Q: What does PBEsol ΔSCF on r2SCAN+rVV10 geometries give for a surface Al atom (bonded to 9 Al, and to W of the adsorbate; 0.2 Å above the adsorbate-free surface's top heavy atom) beside the adsorbed product of the step W(CO)5* → W(CO)4* + CO* (earlier: W(CO)6 dissociates at its bond to CO) on bare Al(111) (coverage 0.91 per nm²) (remark: its lab check passed, but had no case like this; the product may have lower forms)?
A: The core-level Al 2p3/2 binding energy (from the Fermi level, calibrated to one measured line) is 72.81 eV and the core-level Al 2p3/2 binding-energy shift (relative to the substrate's own line) is 0.17 eV.